{"compound": "triclinic cesium palladium tantalum fluoride (Cs₆PdTa₄F₂₈)", "space_group": "No. 2", "method": "r²SCAN+rVV10", "ΔHf [eV atom⁻¹]": -3.3}